amorphous oxide of Ga and Zn in the atomic ratio 1:2, Zn atom (bonded to 4 O; 2.58 Å from the defect) at interstitial H (charge -1; as H on metal; nearest metals Zn at 1.7 Å, Zn at 1.8 Å, Zn at 1.9 Å, Zn at 2.6 Å and Zn at 3.3 Å) by DFT (r2SCAN) (remark: such values missed their lab check; a learned potential made the glass; usually not the lowest form at this charge; the sign means little, as η is near 1) -> C_Q (e²qQ/h) of ⁶⁷Zn -17.6 MHz, quadrupolar asymmetry parameter ηQ 0.90
SiC (space group P63mc), Si on C's site at the C core of the basal 30° Shockley partial, 4H polytype, Burgers vector 1/3⟨1-100⟩, line along ⟨11-20⟩, glide plane (0001), core structure: glide set, with its core atoms paired along the line, one defect per 12.3 Å of line by DFT (r2SCAN) -> distance between Si and its closest neighboring atom at the core, charge 0 1.93 Å, q_Löwdin(Si) at the dislocation core, defect charge q = 0 0.20 e, lowest-energy site to core center distance (q = 0) 0.5 Å, percentage excess in Voronoi volume, in the pristine core, at its preferred site in charge state 0 -4.3 %
bilayer of PtSSe (Se-Pt-S from the bottom) on H-MoTe2 with its upper layer shifted 5/6 of the cell's long diagonal from AbA AcB stacking, sites lettered from the bottom, anions in capitals, strained to a common lattice, AbA BaC is at 1/3 by r2SCAN+rVV10 (remark: not checked against measurements) -> total energy referenced to the AbA BaC-stacked structure 58.22 meV per unit cell, interlayer distance between facing atomic planes 3.776 Å, change in electrostatic potential from the bottom vacuum to the top vacuum -811.0 mV
SiHI2 adsorbed on the Cl-precovered (6.9 nm⁻²), Ni/Si-terminated NiSi(111) surface, 1.16 nm² cell by r2SCAN+rVV10//rev-vdW-DF2 (remark: the same calculation in rev-vdW-DF2 missed its lab check on clean surfaces; an adsorbed state may be short-lived) -> change in E_ads with respect to the pristine surface (positive = less strongly bound) 1.21 eV